First-principles data

Q: What does r2SCAN on r2SCAN+rVV10 geometries give for intact adsorbed EtSH on adsorbate-free Si(111) (2×2) surface with adatoms and rest atoms (surface concentration Γ = 0.65 nm⁻²) (remark: the real surface's full reconstruction is left out; at best metastable, as a reacted form is lower)?
A: The vacuum level with the adsorbate relative to that of the adsorbate-free surface is -0.93 eV.

Task: estimate the r2SCAN on r2SCAN+rVV10 geometries result for intact adsorbed Al2Me6 on hydroxyl-terminated α-Al$_2$O$_3$(0001) at a bridging OH coverage of 15.3 nm⁻² (surface concentration Γ = 0.73 nm⁻²) (remark: partly dissociated, with a bond stretched by over 18%).
Answer: vacuum level with the adsorbate relative to that of the adsorbate-free surface 1.09 eV